With r²SCAN+rVV10, we obtain for the reaction CH3* + H* → CH4(g) (recombinative desorption) at two bonded surface atoms (In-CH3 and As-H) on GaAs (110) surface, otherwise clean (surface supercell of 1.35 nm²) a Bader charge of the reacting As atom at the transition state of -0.59 e, a Bader charge of the reacting In atom at the transition state of 0.92 e, a Bader charge of the reacting H atom at the transition state of 0.02 e and a Bader charge of the reacting C atom at the transition state of -0.38 e.